Calculated properties

According to DFT-r2SCAN, Ag14AuAs (space group Amm2, #38) has a mean Bader charge on silver atoms of 0.04 e, a mean Bader charge on gold atoms of -0.34 e and a mean Bader charge on arsenic atoms of -0.18 e.

At the r²SCAN+rVV10 level, FeInO (space group P4/mmm, #123) shows a mean Bader charge on iron atoms of 1.25 e, a mean Bader charge on indium atoms of 0.07 e and a mean Bader charge on oxygen atoms of -1.32 e.

At the DFT-r2SCAN level, Mg2ZrZn4 (space group Immm, #71) shows a mean Bader charge on magnesium atoms of 1.49 e, a mean Bader charge on zirconium atoms of 1.31 e and a mean Bader charge on zinc atoms of -1.07 e.

At the r²SCAN+rVV10 level, Cs2RbH3 (space group I4/mmm, #139) shows a mean Bader charge on cesium atoms of 0.75 e, a mean Bader charge on rubidium atoms of 0.78 e and a mean Bader charge on hydrogen atoms of -0.76 e.